Simulation summary

crystal; space group; method; valley factor for n-type carriers
diamond cubic Si; Fd-3m; PBEsol, with HSE06's band energies; 7.5